Calculated properties

ωB97M-V/SMD//B3LYP-D4 gives the aqueous cleavage of the Si-Ge bond of Si(OSiH3)3-GeH3 (a cluster model of SiGe under its native oxide) by F⁻ (microsolvated by 3 extra waters, 1 mol/L etchant, associative route) (remark: this method missed its lab check) a ΔG‡ of TS4 (H transfer) measured from the separated reactants at 25 °C of 36.0 kJ/mol and a relative free energy of the product complex (PC) at 25 °C, with the sum of the isolated reactants set to zero of -74.0 kJ/mol.
ωB97M-V/C-PCM//B3LYP-D4 predicts that Si-N bond breaking in silicon nitride (modeled by the cluster SiF3-N(SiH3)2) by an aqueous F⁻/NH4⁺ etchant (3 extra explicit H2O, [preassociated etchant] = 1 M, associative mechanism) (remark: this method missed its lab check) has a free energy of TS4 (2 hydrogen transfers) relative to the isolated reactants at 25 °C of -2.1 kJ/mol, a ΔG of adduct intermediate IM4 with respect to the separate reactants at 25 °C of -35.4 kJ/mol, a relative free energy ΔG of the Si–N bond-breaking transition state TS5 at 25 °C (separated reactants taken as zero) of -28.2 kJ/mol and a relative free energy of the product complex (PC) at 25 °C, with the sum of the isolated reactants set to zero of -51.1 kJ/mol.
PBE0-D3(BJ)/SMD//B3LYP-D4 gives acid hydrolysis of the Si–O bond in the SiO2 cluster model Si(OH)2F-OSiH3 by aqueous H3O⁺ (microsolvated by 4 extra waters, 1 mol/L etchant, associative route) (remark: this method missed its lab check; probably too high, as the hydronium must stay beside the bond) a ΔG(isolated reactants → Si–O cleavage TS4) at 25 °C of 67.1 kJ/mol and a relative free energy of the product complex (PC) at 25 °C, with the sum of the isolated reactants set to zero of 37.2 kJ/mol.
ωB97M-V/C-PCM//B3LYP-D4 gives Si-N bond scission by aqueous HF in Si(NH2)3-NHSi(NH2)3 (a model cluster for Si3N4) (microsolvated by 3 extra waters, 1 mol/L etchant, associative route) (remark: this method missed its lab check) a ΔG(isolated reactants → Si–N cleavage TS4) at 25 °C of -8.7 kJ/mol and a relative free energy of the product complex (PC) at 25 °C, with the sum of the isolated reactants set to zero of -75.1 kJ/mol.
ωB97M-V/C-PCM//B3LYP-D4 predicts that the aqueous cleavage of the Si-N bond of Si(NH2)(OH)2-N(SiH3)2 (a cluster model of silicon nitride) by water (helped by H3PO4) (3 further explicit waters, etchant at 1 mol/L, associative path) (remark: this method missed its lab check) has a ΔG(isolated reactants → Si–N cleavage TS4) at 25 °C of 0.0 kJ/mol and a relative free energy of the product complex (PC) at 25 °C, with the sum of the isolated reactants set to zero of -26.3 kJ/mol.
ωB97M-V/SMD//B3LYP-D4 gives the aqueous cleavage of the Si-Si bond of Si(OH)3-SiH3 (a cluster model of silicon) by water (helped by ethylenediamine) (3 further explicit waters, etchant at 1 mol/L, associative path) (remark: this method missed its lab check) a ΔG‡ of TS4 (H transfer) measured from the separated reactants at 25 °C of 12.2 kJ/mol and a relative free energy of the product complex (PC) at 25 °C, with the sum of the isolated reactants set to zero of -110.4 kJ/mol.
r²SCAN-D4/SMD//B3LYP-D4 predicts that the gallium silicate model compound Si(OH)3-OGa(OH)2(H2O) undergoing Si–O cleavage by HF combined with H3O⁺ in aqueous medium (3 extra explicit H2O, [preassociated etchant] = 1 M, associative mechanism) (remark: this method missed its lab check; in ωB97M-V/SMD it lies below a neighboring minimum, so is no barrier from that side; includes the metal's uptake of water; the metal may hold too few waters; forms with a further bridge, which can be much lower, were left out) has a ΔG‡ of TS4 (H transfer) measured from the separated reactants at 25 °C of -8.6 kJ/mol.
DLPNO-CCSD(T)/CBS//B3LYP-D4 plus ωB97M-V/SMD solvation predicts that hydrolytic Si–N scission by liquid H2O in a Si(NH2)F2-NHSiH3 cluster representing silicon nitride (3 additional explicit water molecules, pure water, associative mechanism) (remark: this method missed its lab check) has a ΔG(TS4) vs. separated reactants (Si-O formation, 25 °C) of 17.2 kJ/mol, a ΔG of adduct intermediate IM4 with respect to the separate reactants at 25 °C of 9.9 kJ/mol, a Gibbs free energy change from the isolated reactants to the fifth transition state, which involves 2 hydrogen transfers, at 25 °C of 37.9 kJ/mol, a Gibbs free energy of the fifth intermediate (adduct) relative to the separated reactants at 25 °C of -37.9 kJ/mol, a ΔG(isolated reactants → TS6) at 25 °C with the Si-N bond breaking in TS6 of -16.6 kJ/mol and a relative free energy of the product complex (PC) at 25 °C, with the sum of the isolated reactants set to zero of -52.5 kJ/mol.
r²SCAN-D4/SMD//B3LYP-D4 gives Si-N bond scission by aqueous H3PO4 in Si(NH2)2F-NHSiH3 (a model cluster for Si3N4) (microsolvated by 2 extra waters, 1 mol/L etchant, associative route) (remark: this method missed its lab check; in ωB97M-V/SMD it lies below a neighboring minimum, so is no barrier from that side) a ΔG‡ of TS4 (H transfer) measured from the separated reactants at 25 °C of -74.8 kJ/mol and a free energy of the fifth transition state (hydrogen transfer) with respect to the isolated reactants at 25 °C of -77.1 kJ/mol.
ωB97M-V/SMD//B3LYP-D4 gives the cleavage of the Ge–Sn bond by aqueous OH⁻ in the GeF3-SnH3 cluster model of GeSn (microsolvated by 3 extra waters, 1 mol/L etchant, associative route) (remark: this method missed its lab check) a ΔG‡ of TS4 (H transfer) measured from the separated reactants at 25 °C of 48.3 kJ/mol and a relative free energy of the product complex (PC) at 25 °C, with the sum of the isolated reactants set to zero of -53.1 kJ/mol.
LC-ωPBE-D3(BJ)/SMD//B3LYP-D4 gives the aqueous cleavage of the Si-N bond of SiF3-NHSiH3 (a cluster model of silicon nitride) by OH⁻ (3 further explicit waters, etchant at 1 mol/L, associative path) (remark: this method missed its lab check) a ΔG(isolated reactants → Si–N cleavage TS4) at 25 °C of -37.7 kJ/mol and a relative free energy of the product complex (PC) at 25 °C, with the sum of the isolated reactants set to zero of -90.7 kJ/mol.
PBE0-D3(BJ)/SMD//B3LYP-D4 predicts that the aqueous cleavage of the Si-O bond of SiF3-OSi(CH3)3 (a cluster model of a silylated oxide or low-k film) by water (helped by H3PO4) (microsolvated by 3 extra waters, 1 mol/L etchant, associative route) (remark: this method missed its lab check) has a ΔG(isolated reactants → Si–O cleavage TS4) at 25 °C of 58.9 kJ/mol and a relative free energy of the product complex (PC) at 25 °C, with the sum of the isolated reactants set to zero of 27.7 kJ/mol.
ωB97M-V/SMD//B3LYP-D4 predicts that Ta–O bond cleavage in TaO(OH)2-OTaO(OH)2 (Ta2O5 cluster model) by two HF molecules in aqueous solution (via initial addition of the incoming ligand to the metal, 1 M etchant as a preformed complex, 3 added explicit waters) (remark: this method missed its lab check; includes the metal's uptake of water; the metal may hold too few waters; forms with a further bridge, which can be much lower, were left out) has a free energy of TS4 (2 hydrogen transfers) relative to the isolated reactants at 25 °C of -104.6 kJ/mol, a Gibbs energy of the fourth intermediate relative to the separated reactants (with the bond whole and a new group other than water on the metal, 25 °C) of -155.0 kJ/mol, a Gibbs free energy change from the isolated reactants to the fifth transition state, which involves 2 hydrogen transfers, at 25 °C of -102.7 kJ/mol, a Gibbs energy of the fifth intermediate relative to the separated reactants (with the bond whole and a new group other than water on the metal, 25 °C) of -113.2 kJ/mol and a relative free energy of the product complex (PC) at 25 °C, with the sum of the isolated reactants set to zero of -144.0 kJ/mol.
LC-ωPBE-D3(BJ)/SMD//B3LYP-D4 predicts that Si–N bond cleavage in SiH(NH2)2–NHSiH3 (cluster model of H-rich nitride or polysilazane) by H3PO4 in aqueous solution (microsolvated by 3 extra waters, 1 mol/L etchant, associative route) (remark: this method missed its lab check; in ωB97M-V/SMD it lies below a neighboring minimum, so is no barrier from that side) has a ΔG‡ of TS4 (H transfer) measured from the separated reactants at 25 °C of -62.7 kJ/mol.
ωB97M-V/C-PCM//B3LYP-D4 predicts that the cleavage of the Hf–O bond by aqueous HF2⁻ in the Hf(OH)3-OHf(OH)3 cluster model of HfO2 (1 further explicit water, etchant at 1 mol/L, a path on which the metal first binds the new group) (remark: this method missed its lab check; includes the metal's uptake of water; the metal may hold too few waters; with so few waters the separated reactants lie too high, so the etchant seems too reactive; forms with a further bridge, which can be much lower, were left out) has a ΔG(isolated reactants → Hf–O cleavage TS4) at 25 °C of -117.1 kJ/mol and a relative free energy of the product complex (PC) at 25 °C, with the sum of the isolated reactants set to zero of -127.4 kJ/mol.
ωB97M-V/SMD//B3LYP-D4 gives the aqueous cleavage of the Si-N bond of SiF3-N(SiH3)2 (a cluster model of silicon nitride) by water (helped by NH4⁺) (microsolvated by 3 extra waters, 1 mol/L etchant, associative route) (remark: this method missed its lab check) a ΔG(isolated reactants → Si–N cleavage TS4) at 25 °C of 18.9 kJ/mol and a relative free energy of the product complex (PC) at 25 °C, with the sum of the isolated reactants set to zero of -13.7 kJ/mol.
ωB97M-V/SMD//B3LYP-D4 gives the cleavage of the Si–O bond by aqueous HF2⁻ in the Si(OH)F2-OSiH3 cluster model of SiO2 (microsolvated by 4 extra waters, 1 mol/L etchant, associative route) (remark: this method missed its lab check) a ΔG(isolated reactants → Si–O cleavage TS4) at 25 °C of 1.9 kJ/mol and a relative free energy of the product complex (PC) at 25 °C, with the sum of the isolated reactants set to zero of -19.1 kJ/mol.
ωB97M-V/SMD//B3LYP-D4 predicts that the oxidation of the Ga–P bond in Ga(OH)2(H2O)-PH2 (a cluster model of GaP) by aqueous H2O2 in the presence of H3O⁺ (3 additional explicit water molecules, 1 M preassociated etchant, stepwise oxidation) (remark: this method missed its lab check; includes the metal's uptake of water; the metal may hold too few waters) has a free energy of TS4 (2 hydrogen transfers) relative to the isolated reactants at 25 °C of -335.6 kJ/mol, a Gibbs energy of the fourth intermediate relative to the separated reactants (with the bond whole and a new group other than water on the metal after the oxidant has split, 25 °C) of -347.5 kJ/mol, a relative free energy ΔG of the Ga–P bond-breaking transition state TS5 at 25 °C (separated reactants taken as zero) of -346.7 kJ/mol and a relative free energy of the product complex (PC) at 25 °C, with the sum of the isolated reactants set to zero of -377.0 kJ/mol.
r²SCAN-D4/SMD//B3LYP-D4 predicts that the rupture of the Si–N linkage of Si(NHSiH3)(NH2)2–NHSiH3 (a molecular model of silicon nitride) by HF and H3O⁺ acting together in water (3 extra explicit H2O, [preassociated etchant] = 1 M, associative mechanism) (remark: this method missed its lab check) has a free energy of TS4 (2 hydrogen transfers) relative to the isolated reactants at 25 °C of -64.1 kJ/mol, a ΔG of adduct intermediate IM4 with respect to the separate reactants at 25 °C of -123.1 kJ/mol, a relative free energy ΔG of the Si–N bond-breaking transition state TS5 at 25 °C (separated reactants taken as zero) of -89.2 kJ/mol and a relative free energy of the product complex (PC) at 25 °C, with the sum of the isolated reactants set to zero of -133.0 kJ/mol.
r²SCAN-D4/SMD//B3LYP-D4 predicts that Si–O bond cleavage in the silicon oxynitride cluster model Si(NH2)2(OH)-OSiH3 by H3PO4 in aqueous solution (microsolvated by 3 extra waters, 1 mol/L etchant, associative route) (remark: this method missed its lab check; in ωB97M-V/SMD it lies below a neighboring minimum, so is no barrier from that side) has a free energy of TS4 (2 hydrogen transfers) relative to the isolated reactants at 25 °C of -18.0 kJ/mol.
PBE0-D3(BJ)/SMD//B3LYP-D4 gives the aqueous SiF3-OSi(OSiH3)3 + HF reaction (Si–O cleavage, SiO2 cluster model) (microsolvated by 3 extra waters, 1 mol/L etchant, associative route) (remark: this method missed its lab check) a free-energy change at 25 °C on going from the separated reactants to the fourth transition state (in which Si–O breaks and H is transferred) of 29.2 kJ/mol and a relative free energy of the product complex (PC) at 25 °C, with the sum of the isolated reactants set to zero of 11.3 kJ/mol.
LC-ωPBE-D3(BJ)/SMD//B3LYP-D4 gives the aqueous oxidation of the Si-P bond of SiH2(OH)-PH2 (a cluster model of phosphorus-doped silicon) by peracetic acid (multistep oxidation in 1 M etchant with 3 extra explicit solvent waters) (remark: this method missed its lab check) a ΔG(TS4) vs. separated reactants (Si-O formation, 25 °C) of -299.2 kJ/mol, a Gibbs energy of the fourth intermediate relative to the separated reactants (adduct after the oxidant has split, 25 °C) of -314.6 kJ/mol and a relative free energy of the product complex (PC) at 25 °C, with the sum of the isolated reactants set to zero of -408.5 kJ/mol.
PBE0-D3(BJ)/SMD//B3LYP-D4 predicts that the aqueous cleavage of the Si-N bond of Si(NH2)3-NHSi(NH2)3 (a cluster model of silicon nitride) by water (helped by H3PO4) (3 further explicit waters, etchant at 1 mol/L, associative path) (remark: this method missed its lab check) has a ΔG(isolated reactants → Si–N cleavage TS4) at 25 °C of -50.7 kJ/mol and a relative free energy of the product complex (PC) at 25 °C, with the sum of the isolated reactants set to zero of -121.2 kJ/mol.
ωB97M-V/C-PCM//B3LYP-D4 predicts that acid attack by aqueous H3O⁺ on the silicon nitride model cluster Si(NH2)2F-NHSiH3 with hydrolysis of its Si–N bond (microsolvated by 6 extra waters, 1 mol/L etchant, associative route) (remark: this method missed its lab check) has a ΔG(TS4) vs. separated reactants (Si-O formation, 25 °C) of -31.9 kJ/mol, a ΔG of adduct intermediate IM4 with respect to the separate reactants at 25 °C of -58.0 kJ/mol, a Gibbs free energy of the fifth intermediate (adduct) relative to the separated reactants at 25 °C of -24.5 kJ/mol, a Gibbs energy of the sixth transition state relative to the separated reactants (2 H transfers, 25 °C) of -18.4 kJ/mol, a relative free energy ΔG of the adduct intermediate Int6 at 25 °C with the separated reactants taken as zero of -93.3 kJ/mol and a Gibbs energy of the seventh transition state relative to the separated reactants (Si-N breaks, 25 °C) of -74.4 kJ/mol.
ωB97M-V/SMD//B3LYP-D4 gives the solution-phase oxidation by HO2⁻ of the Ge–Si linkage in Ge(SiH3)(OH)2–SiH3 (a cluster mimicking SiGe, with water as solvent) (multistep oxidation in 1 M etchant with 3 extra explicit solvent waters) (remark: this method missed its lab check) a Gibbs energy of the fourth transition state relative to the separated reactants (Ge-O forms and O-O breaks, 25 °C) of 23.7 kJ/mol and a relative free energy of the product complex (PC) at 25 °C, with the sum of the isolated reactants set to zero of -460.3 kJ/mol.
r²SCAN-D4/SMD//B3LYP-D4 gives the solution-phase oxidation by HO2⁻ of the Si–Sn linkage in SiF3–SnH3 (a cluster mimicking SiGeSn, with water as solvent) (multistep oxidation in 1 M etchant with 3 extra explicit solvent waters) (remark: this method missed its lab check; in ωB97M-V/SMD it lies below a neighboring minimum, so is no barrier from that side) a ΔG‡ of TS4 (H transfer) measured from the separated reactants at 25 °C of -62.5 kJ/mol.
LC-ωPBE-D3(BJ)/SMD//B3LYP-D4 gives the aqueous cleavage of the Si-O bond of Si(OH)3-OSiH3 (a cluster model of SiO2) by water (helped by acetic acid) (microsolvated by 3 extra waters, 1 mol/L etchant, associative route) (remark: this method missed its lab check) a ΔG(isolated reactants → Si–O cleavage TS4) at 25 °C of 77.9 kJ/mol and a relative free energy of the product complex (PC) at 25 °C, with the sum of the isolated reactants set to zero of 28.7 kJ/mol.
LC-ωPBE-D3(BJ)/SMD//B3LYP-D4 gives the reaction Si(OH)3-OAl(OH)2(H2O) + HF (aqueous Si–O cleavage, Al silicate cluster model) (microsolvated by 3 extra waters, 1 mol/L etchant, associative route) (remark: this method missed its lab check; includes the metal's uptake of water; the metal may hold too few waters; forms with a further bridge, which can be much lower, were left out) a free energy of TS4 (2 hydrogen transfers) relative to the isolated reactants at 25 °C of 22.9 kJ/mol, a ΔG of adduct intermediate IM4 with respect to the separate reactants at 25 °C of 9.2 kJ/mol, a relative free energy ΔG of the Si–O bond-breaking transition state TS5 at 25 °C (separated reactants taken as zero) of 17.2 kJ/mol and a relative free energy of the product complex (PC) at 25 °C, with the sum of the isolated reactants set to zero of -3.9 kJ/mol.
DLPNO-CCSD(T)/CBS//B3LYP-D4 plus ωB97M-V/SMD solvation gives the aqueous cleavage of the Si-N bond of Si(OH)3-NHSiH3 (a cluster model of silicon nitride) by HO2⁻ (keeping its O-O bond) (microsolvated by 3 extra waters, 1 mol/L etchant, associative route) (remark: this method missed its lab check; in ωB97M-V/SMD it lies below a neighboring minimum, so is no barrier from that side) a ΔG(isolated reactants → Si–N cleavage TS4) at 25 °C of 19.8 kJ/mol.
r²SCAN-D4/SMD//B3LYP-D4 gives the aqueous cleavage of the Si-N bond of Si(SiH3)(NH2)2-NHSiH3 (a cluster model of silicon-rich nitride) by water (3 additional explicit water molecules, pure water, associative mechanism) (remark: this method missed its lab check) a ΔG(isolated reactants → Si–N cleavage TS4) at 25 °C of 8.5 kJ/mol and a relative free energy of the product complex (PC) at 25 °C, with the sum of the isolated reactants set to zero of -43.3 kJ/mol.
LC-ωPBE-D3(BJ)/SMD//B3LYP-D4 gives the aqueous cleavage of the Si-O bond of SiF3-OSiH3 (a cluster model of SiO2) by F⁻ with NH4⁺ (3 further explicit waters, etchant at 1 mol/L, its parts already together, associative path) (remark: this method missed its lab check) a ΔG(isolated reactants → Si–O cleavage TS4) at 25 °C of 4.2 kJ/mol and a relative free energy of the product complex (PC) at 25 °C, with the sum of the isolated reactants set to zero of -16.0 kJ/mol.
ωB97M-V/SMD//B3LYP-D4 predicts that the aqueous cleavage of the Si-N bond of Si(NH2)2(OH)-NHSiH3 (a cluster model of silicon nitride) by acetic acid (microsolvated by 3 extra waters, 1 mol/L etchant, associative route) (remark: this method missed its lab check) has a ΔG(TS4) vs. separated reactants (Si-O formation, 25 °C) of 3.9 kJ/mol, a ΔG of adduct intermediate IM4 with respect to the separate reactants at 25 °C of -24.9 kJ/mol, a free energy of the fifth transition state (hydrogen transfer) with respect to the isolated reactants at 25 °C of 15.1 kJ/mol, a Gibbs free energy of the fifth intermediate (adduct) relative to the separated reactants at 25 °C of 11.5 kJ/mol, a Gibbs energy of the sixth transition state relative to the separated reactants (H transfer, 25 °C) of 18.2 kJ/mol and a relative free energy ΔG of the adduct intermediate Int6 at 25 °C with the separated reactants taken as zero of 7.3 kJ/mol.